{"compound": "TiRuO4", "space_group": "P21/c", "system": "(001) surface, 4.9 Å film", "method": "DFT (r2SCAN)", "work function [eV]": 5.8}
{"compound": "lanthanum tantalum silicide (LaTaSi3)", "space_group": "P6_3/mmc", "system": "(11-20) face, film thickness 12.4 Å", "method": "DFT (r2SCAN)", "work function [eV]": 4.4}
{"compound": "scandium chromium arsenide (ScCrAs2)", "space_group": "R-3m", "system": "(11-20) face, film thickness 3.8 Å", "method": "DFT (PBEsol)", "work function [eV]": 4.3}
{"compound": "intermetallic Co3Pt4Ni(100) surface", "space_group": "I4/mmm", "system": "film thickness 7.5 Å", "method": "hybrid DFT (HSE06)", "work function [eV]": 4.7}
{"compound": "dihafnium nitride(010) surface", "space_group": "Pnnm", "system": "film thickness 8.2 Å", "method": "hybrid DFT (HSE06)", "work function [eV]": 3.5}
{"compound": "intermetallic Pt4Ni3Ga(100) surface", "space_group": "I4/mmm", "system": "film thickness 7.7 Å", "method": "DFT (PBEsol)", "work function [eV]": 5.3}
{"compound": "IrCo", "space_group": "P-6m2", "system": "(11-20) surface, 6.6 Å film", "method": "HISS", "remark": "doubtful", "work function [eV]": 4.5}
{"compound": "intermetallic MgLaZnIn2(100) surface", "space_group": "I-4m2", "system": "film thickness 9.0 Å", "method": "HISS", "work function [eV]": 3.3}
{"compound": "PtSSe", "system": "Sb replacing Se (Sb_Se) (site 2 of 3) in a sheet, 1 out of 9", "method": "DFT (PBEsol)", "remark": "doubtful", "work function [eV]": 5.3}
{"compound": "titanium silicide (Ti2Si)", "space_group": "P6_3/mmc", "system": "(10-10) face, film thickness 3.8 Å", "method": "DFT (PBEsol)", "work function [eV]": 4.0}
{"compound": "intermetallic IrRhNi2(100) surface", "space_group": "I-4m2", "system": "film thickness 5.4 Å", "method": "HISS+SOC", "work function [eV]": 5.1}
{"compound": "intermetallic TiNiCu2", "system": "(001) slab, t_film ≈ 10 Å, surface ∥ parent {001}_tet, Ag replacing the outermost Cu", "method": "TM", "work function [eV]": 4.3}
{"compound": "manganese iron sulfide (MnFeS3)", "space_group": "P2_1/m", "system": "(110) face, film thickness 11.2 Å", "method": "hybrid DFT (HSE06)", "remark": "doubtful", "work function [eV]": 4.7}
{"compound": "niobium titanium carbide (Nb2Ti3C5)", "space_group": "C2/m", "system": "(100) face, film thickness 4.4 Å", "method": "DFT (r2SCAN)", "work function [eV]": 4.1}
{"compound": "Sn4SbP2", "space_group": "R-3m", "system": "(11-20) surface, 10.2 Å film", "method": "hybrid DFT (HSE06)", "work function [eV]": 4.3}
{"compound": "Cs2NbCl4I2(100) surface", "space_group": "I4/mmm", "system": "film thickness 11.6 Å", "method": "DFT (PBEsol)", "work function [eV]": 4.3}